Relaxed structures from a DFT study of Ni on S's site in free-standing monolayer 1T-HfS2

They can include metastable forms and reference structures, such as a clean host or a free molecule. Learned potentials proposed many of the starting structures, and made any amorphous part.

A slab (Hf36NiS71, charge +2), relaxed in r2SCAN+rVV10:
108
Lattice="21.7999 0 0 -10.8999 18.8793 0 0 0 19" pbc="T T F"
S 3.853 4.317 7.916
S 17.999 4.292 7.92
S 10.904 16.531 7.917
S 5.51 1.081 8.046
S 19.983 1.061 7.965
S -0.011 4.19 7.964
S 1.853 7.369 8.043
S -7.264 16.713 8.046
S 7.261 16.737 8.044
S 1.735 1.096 8.106
S 9.104 1.073 8.121
S 12.705 1.072 8.12
S 16.307 1.071 8.052
S 7.313 4.221 8.145
S 14.501 4.22 8.137
S -1.858 7.368 8.051
S 5.514 7.376 8.118
S 16.312 7.358 8.137
S -3.659 10.487 8.119
S -0.002 10.499 8.077
S 3.663 10.49 8.107
S -5.461 13.606 8.121
S -1.822 13.628 8.102
S 1.82 13.633 8.096
S 5.464 13.609 8.108
S 9.086 13.562 8.118
S 12.717 13.582 8.145
S -3.622 16.775 8.091
S 0.004 16.789 8.103
S 3.624 16.778 8.078
S 10.906 4.217 8.17
S 9.109 7.348 8.19
S 12.71 7.346 8.194
S 7.296 10.471 8.155
S 10.908 10.463 8.19
S 14.518 10.473 8.169
Hf 19.745 3.284 9.137
Hf 2.033 3.4 9.15
Hf 10.789 18.565 9.151
Hf -0.005 6.332 9.411
Hf -7.123 18.796 9.357
Hf 7.231 18.865 9.412
Hf 16.26 3.139 9.546
Hf -3.672 6.374 9.546
Hf 3.698 6.404 9.515
Hf -1.81 9.459 9.51
Hf 1.814 9.467 9.498
Hf 0.004 12.594 9.532
Hf 3.627 12.59 9.536
Hf 9.019 15.622 9.515
Hf -5.413 15.691 9.521
Hf -1.802 15.724 9.527
Hf 1.812 15.726 9.532
Hf 5.425 15.722 9.498
Hf -3.579 18.868 9.521
Hf 3.62 18.863 9.511
Hf 12.69 3.149 9.592
Hf 5.51 3.165 9.556
Hf 9.1 3.152 9.598
Hf 7.301 6.305 9.613
Hf 10.908 6.298 9.643
Hf 14.519 6.301 9.62
Hf 9.096 9.432 9.642
Hf 12.716 9.43 9.643
Hf 5.472 9.467 9.58
Hf 16.335 9.461 9.591
Hf 10.906 12.55 9.613
Hf -3.621 12.577 9.553
Hf 7.254 12.553 9.58
Hf 14.537 12.569 9.598
Hf 12.73 15.67 9.556
Hf 0.014 18.874 9.554
Ni 1.713 1.11 10.323
S 18.279 2.14 10.796
S -1.797 5.126 10.796
S 1.812 5.196 10.816
S 9.123 17.859 10.817
S 3.57 2.181 10.851
S 0.004 8.349 10.916
S -9.187 17.844 10.851
S -5.475 17.844 10.929
S 5.489 17.847 10.917
S 7.256 2.076 10.99
S 10.908 2.077 11.024
S 14.557 2.073 10.994
S 16.386 5.223 10.982
S 5.424 5.252 10.979
S -3.6 8.383 10.993
S 3.614 8.399 10.98
S 7.252 8.396 11.047
S -5.427 11.541 11.023
S -1.802 11.526 10.974
S 1.812 11.526 10.964
S 5.432 11.548 11.012
S 9.071 11.548 11.048
S -7.253 14.703 10.99
S -3.627 14.691 10.978
S 0.004 14.681 10.973
S 3.64 14.693 10.965
S 7.25 14.697 10.981
S 10.881 14.702 10.979
S -1.82 17.821 10.978
S 1.834 17.824 10.974
S 9.08 5.231 11.058
S 12.73 5.225 11.056
S 10.905 8.388 11.084
S 14.557 8.388 11.056
S 12.726 11.546 11.058

A slab (Hf36NiS71, charge +2), relaxed in r2SCAN+rVV10:
108
Lattice="21.7999 0 0 -10.8999 18.8793 0 0 0 19" pbc="T T F"
S 17.999 4.292 7.844
S 1.815 1.05 7.896
S 3.775 4.252 7.879
S 10.922 16.63 7.879
S 5.487 1.067 8.002
S 9.09 1.059 8.046
S 12.708 1.063 8.034
S 16.334 1.067 7.987
S 20.053 1.078 7.966
S 0.01 4.12 7.967
S 7.301 4.207 8.041
S 14.5 4.216 8.04
S -1.84 7.347 7.987
S 1.841 7.337 7.982
S 5.476 7.346 8.029
S 16.316 7.36 8.041
S -3.65 10.489 8.035
S 0.001 10.491 7.999
S 3.648 10.484 8.015
S 7.283 10.479 8.039
S -5.456 13.624 8.047
S -1.818 13.635 8.028
S 1.818 13.634 8.015
S 5.461 13.625 8.015
S 9.093 13.61 8.029
S 12.724 13.6 8.041
S -7.264 16.741 8.002
S -3.628 16.779 8.03
S 0 16.783 8.028
S 3.632 16.779 7.999
S 7.283 16.763 7.982
S 10.898 4.207 8.063
S 9.097 7.343 8.069
S 12.708 7.347 8.079
S 10.906 10.476 8.069
S 14.522 10.484 8.063
Hf 2.038 3.236 9.136
Hf 19.722 3.297 9.098
Hf 10.933 18.643 9.135
Hf -7.222 18.853 9.34
Hf 0.006 6.296 9.37
Hf 1.812 9.45 9.423
Hf -1.805 9.452 9.428
Hf 3.63 12.588 9.446
Hf 5.439 15.731 9.422
Hf 3.629 18.862 9.428
Hf 7.267 18.873 9.37
Hf 9.11 3.145 9.503
Hf 12.689 3.147 9.49
Hf 16.25 3.141 9.463
Hf 5.545 3.154 9.457
Hf 7.288 6.309 9.505
Hf 10.9 6.301 9.524
Hf 14.511 6.306 9.516
Hf -3.678 6.383 9.463
Hf 3.671 6.361 9.463
Hf 9.09 9.435 9.508
Hf 12.71 9.436 9.524
Hf -5.464 9.462 9.49
Hf 5.463 9.457 9.466
Hf -7.251 12.564 9.503
Hf -3.619 12.585 9.469
Hf 0.005 12.59 9.456
Hf 7.258 12.566 9.466
Hf 10.896 12.559 9.505
Hf 12.758 15.646 9.457
Hf -5.424 15.719 9.462
Hf -1.805 15.726 9.468
Hf 1.816 15.726 9.456
Hf 9.043 15.666 9.463
Hf -3.608 18.864 9.462
Hf 0.008 18.868 9.469
S 18.256 2.152 10.747
S -1.819 5.139 10.748
S 3.614 2.238 10.847
S 1.807 5.136 10.759
S 0.005 8.339 10.846
S -9.215 17.777 10.846
S 5.497 17.852 10.845
S 9.172 17.893 10.759
S 7.261 2.088 10.919
S 10.906 2.082 10.932
S 14.545 2.079 10.907
S 5.442 5.249 10.891
S 9.079 5.238 10.944
S 12.719 5.232 10.946
S 16.369 5.233 10.891
S -3.611 8.39 10.907
S 3.619 8.387 10.894
S 7.255 8.4 10.929
S 14.545 8.395 10.946
S -5.433 11.54 10.932
S -1.802 11.52 10.891
S 1.82 11.52 10.88
S 5.443 11.541 10.903
S 9.069 11.543 10.929
S 12.72 11.544 10.944
S -7.261 14.693 10.919
S -3.63 14.686 10.908
S 0.011 14.678 10.898
S 3.65 14.69 10.88
S 7.263 14.699 10.894
S 10.892 14.689 10.89
S -1.817 17.826 10.908
S 1.839 17.827 10.891
S -5.493 17.856 10.87
S 10.895 8.393 10.958
Ni 2.045 0.917 11.156

A slab (Hf36NiS71, charge +2, net moment 2 μB), relaxed in r2SCAN+rVV10:
108
Lattice="21.7999 0 0 -10.8999 18.8793 0 0 0 19" pbc="T T F"
S 3.805 4.303 7.93
S 10.893 16.579 7.929
S 19.97 1.074 7.976
S -0.028 4.194 7.977
S 18.039 4.269 7.999
S 5.495 1.045 8.075
S 9.102 1.063 8.142
S 12.706 1.07 8.144
S 16.31 1.076 8.085
S 7.316 4.211 8.127
S -1.86 7.363 8.085
S 1.838 7.369 8.053
S 5.503 7.371 8.108
S -3.657 10.487 8.144
S -0.009 10.501 8.096
S 3.655 10.493 8.106
S 7.292 10.474 8.138
S -5.453 13.612 8.142
S -1.824 13.633 8.129
S 1.814 13.637 8.111
S 5.456 13.614 8.105
S 9.084 13.574 8.107
S 12.728 13.585 8.126
S -7.241 16.745 8.075
S 7.254 16.749 8.052
S -3.622 16.775 8.123
S -0.001 16.789 8.129
S 3.618 16.783 8.096
S 1.803 1.057 8.156
S 10.909 4.208 8.177
S 14.514 4.213 8.168
S 9.111 7.342 8.174
S 12.72 7.34 8.199
S 16.325 7.349 8.169
S 10.914 10.464 8.174
S 14.527 10.474 8.177
Hf 19.784 3.261 9.242
Hf 1.971 3.385 9.164
Hf 10.771 18.627 9.163
Hf -0.004 6.344 9.448
Hf 7.221 18.858 9.447
Hf 5.515 3.162 9.509
Hf 3.688 6.389 9.515
Hf -1.813 9.461 9.536
Hf 1.817 9.466 9.505
Hf 3.627 12.59 9.542
Hf 9.027 15.638 9.514
Hf -5.415 15.694 9.547
Hf 5.427 15.719 9.504
Hf 12.735 15.667 9.508
Hf -7.134 18.803 9.466
Hf -3.581 18.868 9.548
Hf 3.617 18.865 9.536
Hf 16.275 3.137 9.589
Hf 9.103 3.151 9.607
Hf 12.697 3.15 9.613
Hf 7.294 6.308 9.595
Hf 10.907 6.298 9.638
Hf 14.522 6.3 9.641
Hf -3.663 6.362 9.59
Hf 9.094 9.432 9.617
Hf 12.716 9.431 9.638
Hf 5.469 9.464 9.565
Hf 16.337 9.454 9.612
Hf -3.621 12.578 9.579
Hf 0.004 12.593 9.552
Hf 7.255 12.558 9.565
Hf 10.899 12.554 9.594
Hf 14.54 12.567 9.606
Hf -1.802 15.724 9.561
Hf 1.812 15.725 9.552
Hf 0.013 18.872 9.579
Ni 1.643 1.15 10.596
S 1.811 5.194 10.832
S 9.124 17.86 10.832
S 18.273 2.115 10.855
S 3.568 2.19 10.871
S -1.779 5.143 10.855
S 0.013 8.357 10.94
S -9.196 17.842 10.87
S 5.486 17.836 10.939
S 7.236 2.095 10.991
S 10.9 2.083 11.04
S 14.551 2.07 11.023
S 5.427 5.24 10.959
S 9.071 5.238 11.049
S 16.381 5.226 11.021
S -3.601 8.389 11.023
S 3.62 8.394 10.976
S 7.254 8.395 11.029
S -5.437 11.545 11.039
S -1.801 11.527 10.998
S 1.819 11.525 10.976
S 5.44 11.543 11.003
S 9.073 11.547 11.028
S 12.716 11.551 11.048
S -7.28 14.712 10.991
S -3.631 14.688 11.007
S 0.007 14.68 10.998
S 3.645 14.689 10.975
S 7.257 14.694 10.975
S 10.892 14.705 10.959
S -5.456 17.834 10.986
S -1.819 17.826 11.008
S 1.834 17.822 10.998
S 12.72 5.231 11.069
S 10.897 8.393 11.071
S 14.547 8.394 11.068

A slab (Hf36NiS71, charge +2, net moment 2 μB), relaxed in r2SCAN+rVV10:
108
Lattice="21.7999 0 0 -10.8999 18.8793 0 0 0 19" pbc="T T F"
S 1.861 1.024 7.838
S 5.513 1.075 8.044
S 19.988 1.098 8.001
S -0.04 4.167 8.003
S 3.757 4.245 7.977
S 18.023 4.279 8.036
S -7.258 16.714 8.044
S 10.919 16.65 7.975
S 16.326 1.083 8.129
S -1.857 7.345 8.133
S 1.834 7.34 8.106
S 0 10.481 8.141
S -1.815 13.621 8.15
S -3.614 16.77 8.114
S 0.012 16.786 8.149
S 3.639 16.784 8.138
S 7.277 16.767 8.102
S 9.11 1.075 8.165
S 12.716 1.076 8.182
S 7.313 4.22 8.173
S 10.901 4.217 8.235
S 14.504 4.223 8.216
S 5.482 7.342 8.183
S 16.312 7.353 8.217
S -3.657 10.475 8.184
S 3.654 10.478 8.164
S 7.29 10.474 8.213
S 14.515 10.476 8.235
S -5.459 13.599 8.165
S 1.827 13.628 8.151
S 5.468 13.621 8.162
S 9.099 13.607 8.18
S 12.719 13.584 8.173
S 9.096 7.343 8.252
S 12.705 7.348 8.269
S 10.905 10.476 8.251
Hf 1.924 3.187 9.152
Hf 10.92 18.766 9.151
Hf 19.773 3.267 9.268
Hf -7.207 18.845 9.319
Hf 5.52 3.166 9.507
Hf 0 6.297 9.494
Hf -5.418 15.716 9.544
Hf 12.734 15.663 9.508
Hf -3.601 18.86 9.545
Hf 7.262 18.877 9.491
Hf 16.27 3.14 9.627
Hf 3.645 6.32 9.569
Hf -3.668 6.364 9.63
Hf -1.807 9.449 9.577
Hf 1.816 9.442 9.566
Hf 5.454 9.447 9.625
Hf -3.617 12.583 9.599
Hf 0.01 12.585 9.585
Hf 3.635 12.585 9.594
Hf 7.262 12.579 9.622
Hf -1.799 15.722 9.571
Hf 1.822 15.724 9.584
Hf 5.448 15.732 9.562
Hf 9.065 15.71 9.566
Hf 0.011 18.867 9.597
Hf 3.63 18.865 9.573
Hf 9.103 3.139 9.657
Hf 12.695 3.148 9.658
Hf 7.278 6.31 9.67
Hf 10.899 6.297 9.711
Hf 14.516 6.303 9.699
Hf 9.086 9.438 9.691
Hf 12.712 9.439 9.711
Hf -5.462 9.457 9.659
Hf -7.25 12.573 9.657
Hf 10.891 12.567 9.667
S 1.786 5.071 10.837
S 9.217 17.943 10.833
S 3.519 2.068 10.859
S 18.273 2.129 10.897
S -1.792 5.135 10.9
S -9.115 17.945 10.858
S -5.511 17.866 10.909
S 7.212 2.075 11.006
S 5.403 5.187 11.008
S 0.008 8.328 10.983
S 3.608 8.352 11.025
S -1.801 11.526 11.027
S 1.818 11.517 11.018
S -7.275 14.742 11.005
S -3.636 14.702 11.011
S 0.005 14.681 11.018
S 3.652 14.694 11.016
S 7.287 14.726 11.021
S 10.925 14.753 11.006
S -1.833 17.824 11.011
S 1.835 17.823 11.024
S 5.507 17.854 10.979
S 10.895 2.069 11.079
S 14.55 2.071 11.065
S 9.06 5.223 11.11
S 12.718 5.225 11.126
S 16.378 5.227 11.068
S -3.602 8.39 11.067
S 7.241 8.388 11.101
S 10.891 8.396 11.142
S 14.55 8.399 11.127
S 5.443 11.542 11.054
S -5.429 11.556 11.08
S 9.073 11.563 11.099
S 12.723 11.568 11.109
Ni 1.432 1.273 11.162

A slab (Hf36NiS71), relaxed in r2SCAN+rVV10:
108
Lattice="21.7999 0 0 -10.8999 18.8793 0 0 0 19" pbc="T T F"
S 1.865 1.021 7.926
S 19.933 1.021 7.927
S -0.001 4.252 7.927
S 5.478 1.059 8.101
S 16.32 1.058 8.101
S 3.681 4.224 8.053
S 18.117 4.224 8.053
S -1.84 7.362 8.101
S 1.838 7.362 8.101
S -0.001 10.495 8.149
S 10.899 16.724 8.054
S -7.262 16.752 8.102
S -3.629 16.778 8.149
S 3.627 16.778 8.149
S 7.26 16.752 8.102
S 9.091 1.059 8.164
S 12.707 1.059 8.164
S 7.28 4.205 8.163
S 10.899 4.203 8.188
S 14.518 4.205 8.162
S 9.087 7.346 8.196
S 12.71 7.345 8.196
S 5.464 7.35 8.163
S 16.334 7.35 8.162
S -3.647 10.491 8.165
S 3.645 10.491 8.166
S 7.272 10.485 8.19
S 10.899 10.482 8.197
S 14.526 10.485 8.189
S -5.456 13.623 8.165
S -1.821 13.633 8.166
S 1.819 13.633 8.166
S 5.454 13.623 8.166
S 9.083 13.618 8.164
S 12.715 13.618 8.164
S -0.001 16.785 8.166
Hf 0 0.051 9.328
Hf -1.775 3.122 9.331
Hf 1.772 3.122 9.33
Hf 3.628 0.002 9.479
Hf 18.17 0.004 9.478
Hf 0 6.288 9.479
Hf 7.262 0.003 9.578
Hf 10.899 0.003 9.606
Hf 14.536 0.003 9.578
Hf 5.425 3.144 9.553
Hf 9.075 3.148 9.615
Hf 12.721 3.148 9.615
Hf 16.371 3.146 9.552
Hf -3.621 6.275 9.552
Hf 3.62 6.275 9.553
Hf 7.26 6.289 9.613
Hf 10.899 6.292 9.635
Hf 14.538 6.29 9.613
Hf -1.818 9.435 9.577
Hf 1.816 9.435 9.578
Hf 5.447 9.434 9.617
Hf 9.081 9.44 9.637
Hf 12.717 9.441 9.636
Hf 16.351 9.434 9.615
Hf -3.637 12.585 9.606
Hf -0.001 12.585 9.598
Hf 3.635 12.585 9.607
Hf 7.27 12.592 9.616
Hf 10.898 12.593 9.614
Hf 14.528 12.591 9.617
Hf -5.456 15.734 9.578
Hf -1.819 15.733 9.597
Hf 1.817 15.734 9.598
Hf 5.453 15.735 9.578
Hf -9.096 15.754 9.553
Hf 9.092 15.756 9.555
Ni -0.001 2.097 10.862
S 3.526 2.102 10.899
S 18.272 2.102 10.899
S -1.769 5.15 10.899
S 1.766 5.15 10.899
S -9.142 17.922 10.899
S 9.14 17.921 10.899
S 7.229 2.096 11.017
S 10.899 2.095 11.048
S 14.569 2.097 11.016
S 5.413 5.224 11.012
S 16.384 5.224 11.011
S -0.001 8.343 10.978
S -3.614 8.359 11.017
S 3.612 8.359 11.017
S -5.449 11.538 11.049
S -1.815 11.524 11.03
S 1.813 11.524 11.03
S 5.447 11.539 11.049
S -7.285 14.717 11.018
S -3.645 14.693 11.03
S -0.001 14.684 11.034
S 3.643 14.693 11.03
S 7.283 14.717 11.018
S 10.899 14.725 11.013
S -1.831 17.835 11.03
S 1.829 17.835 11.03
S -5.493 17.855 10.978
S 5.49 17.855 10.978
S 9.071 5.239 11.06
S 12.727 5.239 11.059
S 7.255 8.383 11.061
S 10.899 8.39 11.074
S 14.543 8.383 11.06
S 12.714 11.55 11.061
S 9.083 11.55 11.061

A slab (Hf36NiS71, charge +1, net moment 1 μB), relaxed in r2SCAN+rVV10:
108
Lattice="21.7999 0 0 -10.8999 18.8793 0 0 0 19" pbc="T T F"
S 19.932 1.019 7.889
S 18.07 4.229 8.04
S 10.88 16.682 8.041
S 1.799 1.105 8.087
S 16.323 1.057 8.141
S 0.039 4.153 8.087
S 3.786 4.284 8.059
S -1.811 7.342 8.13
S -7.264 16.786 8.13
S 7.26 16.755 8.142
S 5.482 1.084 8.161
S 9.105 1.072 8.204
S 12.721 1.062 8.206
S 7.305 4.222 8.218
S 10.913 4.212 8.225
S 14.519 4.206 8.19
S 12.718 7.349 8.217
S 16.347 7.347 8.171
S 1.863 7.353 8.161
S 5.492 7.362 8.219
S 9.102 7.353 8.241
S -3.63 10.491 8.167
S 0.017 10.497 8.165
S 3.664 10.496 8.205
S 7.287 10.492 8.226
S 10.906 10.487 8.218
S 14.534 10.489 8.187
S -5.446 13.637 8.167
S -1.804 13.642 8.178
S 1.832 13.641 8.196
S 5.464 13.632 8.207
S 9.085 13.618 8.191
S 12.719 13.63 8.172
S -3.618 16.792 8.165
S 0.013 16.792 8.195
S 3.637 16.784 8.192
Hf 19.885 3.15 9.274
Hf 2.051 3.282 9.316
Hf 10.854 18.793 9.274
Hf 3.633 0.003 9.541
Hf 18.169 0.001 9.508
Hf 0.002 6.291 9.542
Hf 10.912 0.001 9.639
Hf 14.54 0 9.622
Hf 5.552 3.146 9.646
Hf 16.343 3.142 9.582
Hf -3.634 6.31 9.589
Hf 14.545 6.299 9.638
Hf 3.684 6.382 9.646
Hf -5.444 9.447 9.612
Hf -1.806 9.443 9.582
Hf 1.818 9.455 9.598
Hf -7.257 12.588 9.613
Hf -3.624 12.592 9.605
Hf 0.007 12.595 9.619
Hf 3.64 12.597 9.64
Hf 10.911 12.594 9.639
Hf -9.069 15.724 9.59
Hf -5.442 15.74 9.582
Hf -1.806 15.735 9.619
Hf 1.825 15.738 9.633
Hf 5.453 15.739 9.622
Hf 9.076 15.729 9.583
Hf -3.619 18.873 9.597
Hf 9.132 3.156 9.658
Hf 12.738 3.15 9.656
Hf 7.302 6.314 9.686
Hf 10.923 6.307 9.676
Hf 12.73 9.447 9.651
Hf 5.483 9.478 9.659
Hf 9.107 9.453 9.677
Hf 7.28 12.603 9.657
S 3.559 2.144 10.94
S -1.782 5.12 10.897
S 1.819 5.156 10.941
S -9.173 17.923 10.897
S 18.223 2.174 10.974
S 16.387 5.241 11.032
S 0.004 8.348 11.01
S -3.606 8.372 11.029
S -5.437 11.545 11.047
S -1.812 11.523 11.037
S -7.269 14.717 11.029
S -3.643 14.695 11.036
S 10.915 14.718 11.033
S 9.177 17.842 10.974
S -5.485 17.856 11.009
S 5.511 17.866 11.025
Ni 20.078 1.104 11.076
S 7.272 2.085 11.081
S 10.916 2.094 11.093
S 14.57 2.1 11.063
S 5.45 5.244 11.074
S 9.104 5.245 11.11
S 12.748 5.248 11.093
S 3.625 8.402 11.081
S 7.277 8.409 11.111
S 10.925 8.405 11.107
S 14.562 8.4 11.069
S 1.815 11.529 11.057
S 5.455 11.553 11.094
S 9.102 11.562 11.094
S 12.739 11.558 11.07
S 0 14.684 11.061
S 3.646 14.697 11.071
S 7.286 14.716 11.064
S -1.825 17.833 11.057
S 1.834 17.835 11.07

A slab (Hf36NiS71, charge +1, net moment 1 μB), relaxed in HSE06:
108
Lattice="21.8967 0 0 -10.9484 18.9631 0 0 0 19" pbc="T T F"
S 20.005 1.015 7.899
S 18.131 4.243 8.035
S 10.916 16.741 8.035
S 16.382 1.049 8.142
S 1.794 1.102 8.085
S 0.027 4.163 8.085
S 3.792 4.296 8.056
S -1.835 7.369 8.132
S 7.275 16.824 8.141
S -7.309 16.851 8.131
S 5.493 1.079 8.161
S 9.13 1.066 8.204
S 12.761 1.058 8.205
S 7.323 4.232 8.217
S 10.946 4.222 8.223
S 14.566 4.216 8.186
S 1.856 7.377 8.161
S 5.502 7.386 8.217
S 9.127 7.377 8.238
S 12.76 7.373 8.215
S 16.405 7.373 8.171
S -3.66 10.531 8.171
S 0.001 10.536 8.168
S 3.664 10.534 8.204
S 7.305 10.53 8.222
S 10.941 10.525 8.215
S 14.585 10.527 8.188
S -5.483 13.689 8.171
S -1.827 13.694 8.184
S 1.824 13.693 8.199
S 5.472 13.684 8.204
S 9.11 13.667 8.186
S 12.763 13.681 8.171
S 3.637 16.849 8.193
S -3.648 16.857 8.169
S -0.003 16.856 8.199
Hf 19.955 3.163 9.264
Hf 2.049 3.29 9.311
Hf 10.892 18.861 9.264
Hf -0.011 6.313 9.536
Hf -7.312 18.958 9.536
Hf 7.291 18.959 9.523
Hf 16.399 3.146 9.57
Hf 5.563 3.153 9.64
Hf 14.594 6.319 9.633
Hf 18.229 6.332 9.586
Hf 3.687 6.401 9.64
Hf -1.829 9.478 9.581
Hf 1.813 9.49 9.595
Hf 12.771 9.481 9.647
Hf 16.413 9.482 9.611
Hf -3.654 12.639 9.607
Hf -0.007 12.643 9.621
Hf 3.642 12.645 9.636
Hf 7.297 12.649 9.649
Hf 10.945 12.64 9.632
Hf 14.593 12.634 9.611
Hf -5.48 15.801 9.581
Hf -1.827 15.796 9.621
Hf 1.819 15.799 9.634
Hf 5.465 15.801 9.616
Hf 9.1 15.79 9.57
Hf 12.773 15.782 9.585
Hf -3.648 18.949 9.595
Hf -0.001 18.955 9.637
Hf 3.643 18.956 9.616
Hf 9.158 3.162 9.653
Hf 12.778 3.155 9.65
Hf 7.32 6.333 9.681
Hf 10.956 6.326 9.67
Hf 5.492 9.511 9.653
Hf 9.132 9.486 9.669
S 3.562 2.147 10.931
S -1.805 5.134 10.885
S 1.815 5.172 10.931
S -9.23 17.993 10.885
S 18.291 2.18 10.954
S 16.444 5.253 11.022
S -3.638 8.4 11.024
S -0.009 8.375 11.003
S -5.477 11.587 11.043
S -1.834 11.565 11.034
S -7.318 14.773 11.024
S -3.674 14.752 11.034
S 10.947 14.774 11.021
S -5.525 17.928 11.003
S 5.516 17.934 11.021
S 9.209 17.911 10.954
Ni 20.132 1.088 11.092
S 7.291 2.087 11.073
S 10.95 2.096 11.085
S 14.62 2.102 11.053
S 5.46 5.26 11.065
S 9.13 5.26 11.101
S 12.789 5.263 11.084
S 3.628 8.431 11.072
S 7.296 8.438 11.101
S 10.958 8.434 11.097
S 14.61 8.427 11.062
S 1.81 11.571 11.052
S 5.466 11.595 11.084
S 9.128 11.605 11.083
S 12.778 11.6 11.062
S -0.014 14.741 11.059
S 3.649 14.753 11.064
S 7.306 14.77 11.052
S -1.848 17.905 11.053
S 1.828 17.908 11.065

A slab (Hf36NiS71), relaxed in HSE06:
108
Lattice="21.8967 0 0 -10.9484 18.9631 0 0 0 19" pbc="T T F"
S 1.871 1.028 7.934
S 20.026 1.029 7.935
S 0 4.266 7.939
S 5.502 1.062 8.099
S 16.394 1.063 8.101
S 3.692 4.238 8.056
S 18.204 4.238 8.059
S -1.846 7.393 8.103
S 1.845 7.393 8.102
S 0 10.54 8.148
S -7.292 16.828 8.099
S 7.293 16.827 8.099
S 10.948 16.806 8.055
S -3.643 16.852 8.146
S 3.643 16.853 8.147
S 9.133 1.063 8.163
S 12.765 1.064 8.164
S 7.313 4.223 8.161
S 10.949 4.221 8.189
S 14.584 4.223 8.163
S 5.489 7.382 8.161
S 9.13 7.377 8.195
S 12.768 7.377 8.196
S 16.408 7.381 8.163
S -3.662 10.536 8.164
S 3.662 10.536 8.163
S 7.306 10.53 8.187
S 10.949 10.528 8.194
S 14.591 10.53 8.188
S -5.478 13.682 8.163
S -1.828 13.692 8.164
S 1.828 13.693 8.164
S 5.478 13.683 8.162
S 9.124 13.679 8.16
S 12.772 13.678 8.159
S 0 16.859 8.164
Hf 0.001 0.056 9.34
Hf -1.78 3.133 9.345
Hf 1.778 3.134 9.341
Hf 3.645 0.002 9.476
Hf 18.252 0.003 9.475
Hf 5.449 3.157 9.546
Hf 16.444 3.159 9.548
Hf -3.636 6.301 9.549
Hf 0.002 6.316 9.481
Hf 3.638 6.302 9.547
Hf -9.135 15.824 9.544
Hf 9.134 15.826 9.547
Hf 7.296 0.002 9.571
Hf 10.948 0.003 9.601
Hf 14.601 0.002 9.573
Hf 9.116 3.161 9.611
Hf 12.778 3.161 9.612
Hf 7.293 6.316 9.607
Hf 10.949 6.319 9.632
Hf 14.604 6.318 9.61
Hf -5.473 9.475 9.612
Hf -1.826 9.476 9.574
Hf 1.825 9.477 9.573
Hf 5.473 9.476 9.61
Hf 9.122 9.482 9.631
Hf 12.774 9.482 9.632
Hf -7.304 12.647 9.61
Hf -3.652 12.64 9.602
Hf 0 12.64 9.592
Hf 3.653 12.64 9.6
Hf 7.304 12.647 9.609
Hf 10.948 12.649 9.605
Hf -5.479 15.803 9.571
Hf -1.826 15.803 9.591
Hf 1.826 15.803 9.591
Hf 5.479 15.804 9.571
Ni 0.003 2.101 10.895
S 3.548 2.109 10.895
S 18.348 2.108 10.896
S -1.778 5.177 10.898
S 1.778 5.177 10.896
S -9.178 17.996 10.893
S 9.177 17.996 10.893
S 7.262 2.104 11.007
S 10.948 2.103 11.04
S 14.634 2.105 11.009
S 5.439 5.247 11.002
S 16.457 5.247 11.004
S -3.63 8.396 11.01
S 0.001 8.382 10.973
S 3.63 8.396 11.008
S -5.473 11.59 11.04
S -1.822 11.575 11.021
S 1.822 11.575 11.021
S 5.472 11.59 11.039
S 0 14.749 11.024
S -7.317 14.782 11.006
S -3.66 14.758 11.02
S 3.66 14.758 11.02
S 7.316 14.781 11.007
S 10.949 14.79 11.001
S -5.514 17.932 10.969
S -1.838 17.913 11.02
S 1.837 17.913 11.021
S 5.514 17.932 10.969
S 9.111 5.262 11.052
S 12.784 5.262 11.053
S 7.288 8.42 11.051
S 10.948 8.428 11.066
S 14.608 8.42 11.053
S 9.125 11.602 11.05
S 12.771 11.602 11.051
